formula & symmetry & case & theory & remark & interaction energy of the pair (negative for attraction) [eV] \\
\hline
Ta4SbS7 & C2/m & close pair & MACE-MPA-0 (machine-learned potential) & doubtful: it includes the strain energy of another functional's geometry & 1.018 \\
Bi12Sn3S19Cl2 & P31m & pair in the far arrangement & r²SCAN+rVV10 & doubtful & 0.318 \\
Mo6S7Br & R-3 & pair in the far arrangement & PBEsol & - & -0.059 \\
Mo6VTa9 & P4mm & mid pair & MS-PBEl & doubtful: it includes the strain energy of another functional's geometry & -0.019 \\
Ni5SbGe2S8 & P-42m & middle pair & HSE06 & doubtful: it includes the strain energy of another functional's geometry & 0.205 \\
CoLi17O18 & R3m & pair in the far arrangement & r²SCAN+rVV10 & doubtful: the cells may differ in a second way, such as a distortion that only some of them made, so their differences needn't come from the stated change & -3.911 \\
Rh3Al2Pt22 & P1 & close pair & MACE-MPA-0 (machine-learned potential) & - & 0.128 \\
Ir7SbSi10 & Cm & dopants on nearby sites & PET-OMAD-S (machine-learned potential) & doubtful: the cells may differ in a second way, such as a distortion that only some of them made, so their differences needn't come from the stated change & -0.525 \\
Mg12B23C & C2 & mid pair & HSE06 & doubtful: it includes the strain energy of another functional's geometry & -0.007 \\
Sr2Ba2Ge2AsSe7 & P1 & mid pair & SevenNet-l3i5 (machine-learned potential) & - & -0.184 \\
Si27PC4 & P1 & middle pair & MACE-MPA-0 (machine-learned potential) & - & 0.174 \\
Ca2Ta25C27 & I4/mmm & middle pair & PBEsol & doubtful & 0.456 \\